Within TASK, CaIrB (100) (C2/m) (3.5 Å film) (remark: doubtful) is found to have a density of states within about 0.2 eV of the Fermi energy of 0.387 states/eV per atom.
Sr$_4$RhAg$_2$ (110) (C2/m) (8.8 Å film) was studied in SOGGA, where its density of states within about 0.2 eV of the Fermi energy equals 0.686 states/eV per atom.
The (010) surface of TaW2Mo (Immm) (8.9 Å film) was studied in GGA-PBEsol, where its density of states within about 0.2 eV of the Fermi energy equals 0.670 states/eV per atom.
Within optB88-vdW, the (110) surface of PdAl (P213) (6.9 Å film) is found to have a density of states within about 0.2 eV of the Fermi energy of 0.440 states/eV per atom.
Nb$_4$Au (001) (C2/m) (21.7 Å film) was studied in HSE, where its density of states within about 0.2 eV of the Fermi energy equals 0.688 states/eV per atom.
Within WC, PtFeO2 (R-3m) is found to have a density of states within about 0.2 eV of the Fermi energy of 0.925 states/eV per atom, a mean Fermi speed of 2.757 10⁵ m/s, a near-E$_F$ spin polarization of -15.39 % and a highest spin magnetic moment among all atomic sites of 3.275 μ_B.
Within LDA, a (10$\bar{1}$0)-oriented surface of CrGe (chromium monogermanide) (P6/mmm) (18.6 Å film) is found to have a density of states within about 0.2 eV of the Fermi energy of 0.857 states/eV per atom.
BaMnPF (100) (P4/nmm) (3.9 Å film) was studied in r²SCAN+rVV10, where its density of states within about 0.2 eV of the Fermi energy equals 0.238 states/eV per atom, its near-E$_F$ spin polarization equals -15.72 % and its highest spin magnetic moment among all atomic sites equals 3.617 μ_B.
BaPtPdIn$_2$ (100) (P4/nmm) (9.5 Å film) was studied in r²SCAN+SOC (remark: doubtful: the cells may differ in a second way, such as a distortion that only some of them made, so their differences needn't come from the stated change), where its density of states within about 0.2 eV of the Fermi energy equals 0.492 states/eV per atom.
Within HSE, a film, in (010) orientation, of Sc$_3$Ta$_2$NbC$_6$ (about 14 Å thick ({11-20} on the underlying hexagonal axes)) is found to have a density of states within about 0.2 eV of the Fermi energy of 0.168 states/eV per atom.
Within r²SCAN, Ba$_3$Ga$_2$Ge$_2$ (010) (Immm) (5.0 Å film) is found to have a density of states within about 0.2 eV of the Fermi energy of 1.017 states/eV per atom.
BaCa$_3$Pd (10$\bar{1}$0) (P6$_3$/mmc) (21.1 Å film) was studied in vdW-DF2 (remark: doubtful), where its density of states within about 0.2 eV of the Fermi energy equals 0.943 states/eV per atom.
The (100) surface of Ag4In5 (C2/m) (15.0 Å film) was studied in LDA (remark: doubtful), where its density of states within about 0.2 eV of the Fermi energy equals 0.361 states/eV per atom.
layered perovskite Sr2RuO4 (I4/mmm) was studied in v2-sregTM, where its density of states within about 0.2 eV of the Fermi energy equals 0.515 states/eV per atom.
Sc$_3$Zn$_2$Ga (11$\bar{2}$0) (P$\bar{3}$m1) (4.7 Å film) was studied in LDA, where its density of states within about 0.2 eV of the Fermi energy equals 1.419 states/eV per atom.
Within GGA-PBEsol, a film, in (11$\bar{2}$0) orientation, of Ba$_5$Sr$_2$ (about 10 Å thick ({110} on the underlying cubic axes)) is found to have a density of states within about 0.2 eV of the Fermi energy of 1.252 states/eV per atom.
Within HSEsol, a (100) film of NiHfAs2 (about 10 Å thick (on the ordered crystal's own axes), with Bi for the outermost As) is found to have a density of states within about 0.2 eV of the Fermi energy of 0.444 states/eV per atom.
Within HISS, HfTaS2Se2 (C2/m, #12) is found to have a density of states within about 0.2 eV of the Fermi energy of 0.292 states/eV per atom.
Within r²SCAN+SOC, TiAgAl$_2$ (110) (P4mm) (10.5 Å film) is found to have a density of states within about 0.2 eV of the Fermi energy of 0.565 states/eV per atom.
Pd$_6$ZnSi (100) (I4/mmm) (10.1 Å film) was studied in HSE03 (remark: doubtful), where its density of states within about 0.2 eV of the Fermi energy equals 0.427 states/eV per atom.
CaZn$_4$Al$_2$ (I4/mmm) was studied in optB88-vdW, where its density of states within about 0.2 eV of the Fermi energy equals 0.416 states/eV per atom.
Within LDA, Zr$_3$NiCu$_2$Al$_3$ (P$\bar{6}$2m) is found to have a density of states within about 0.2 eV of the Fermi energy of 0.537 states/eV per atom.
Ta$_5$Mo (P$\bar{3}$m1) was studied in r²SCAN, where its density of states within about 0.2 eV of the Fermi energy equals 1.056 states/eV per atom.
Within r²SCAN, a film, in (110) orientation, of Mg$_3$Ir$_2$Ag (about 11 Å thick (on the ordered crystal's own axes), with Pd for the outermost Ag) is found to have a density of states within about 0.2 eV of the Fermi energy of 0.418 states/eV per atom.
Within r²SCAN+rVV10, delta-Al$_3$Ni$_2$ (11$\bar{2}$0) (4.0 Å film) is found to have a density of states within about 0.2 eV of the Fermi energy of 0.673 states/eV per atom.
Within LDA, BiMnSe$_3$ (010) (P2$_1$/m) (12.7 Å film) is found to have a density of states within about 0.2 eV of the Fermi energy of 0.421 states/eV per atom, a near-E$_F$ spin polarization of 0.10 % and a highest spin magnetic moment among all atomic sites of 3.458 μ_B.
Within r²SCAN, Co$_2$PdNi$_4$ (11$\bar{2}$0) (R3m) (3.8 Å film) is found to have a density of states within about 0.2 eV of the Fermi energy of 0.920 states/eV per atom, a near-E$_F$ spin polarization of -68.09 % and a highest spin magnetic moment among all atomic sites of 2.082 μ_B.
Within OFR2, Hf6PtTe2 (P-62m) is found to have a density of states within about 0.2 eV of the Fermi energy of 0.501 states/eV per atom.
Within r²SCAN+D3(BJ), a freestanding sheet of WReSe$_4$ (Pmmn) (1 layer) is found to have a density of states within about 0.2 eV of the Fermi energy of 0.403 states/eV per atom.
Ir$_3$Co$_4$Pt (P4mm) was studied in GGA-PBEsol, where its density of states within about 0.2 eV of the Fermi energy equals 1.250 states/eV per atom, its near-E$_F$ spin polarization equals -15.33 %, its G$_{VRH}$ equals 151.7 GPa, its isotropic Young's modulus in the Voigt–Reuss–Hill (VRH) scheme equals 387.3 GPa, its second-order elastic constant C$_{11}$ equals 538.6 GPa and its second-order elastic constant C$_{12}$ equals 137.7 GPa.
Within SOGGA, the (110) surface of Rh2PdZn3 (P4/mmm) (8.4 Å film) (remark: doubtful) is found to have a density of states within about 0.2 eV of the Fermi energy of 0.572 states/eV per atom.
A (001)-oriented surface of CoGe (cobalt monogermanide) (Pnma) (6.0 Å film) was studied in r²SCAN, where its density of states within about 0.2 eV of the Fermi energy equals 0.665 states/eV per atom.